According to r²SCAN+rVV10, a top Pd atom (originally bonded to 4 Cl) carrying 2 OH (the surface has 2 Cl fewer) on (110)-oriented α-PdCl$_{2}$ (1.55 nm² surface cell) has a Bader partial charge on the palladium atom of 0.82 e, a Σq_Bader over the ligands of -0.83 e, an outward relaxation of the Pd atom of -0.12 Å, a shortest bond length between the Pd atom and the surface of 2.33 Å and a remaining back-bond count of the Pd atom to the surface of 2.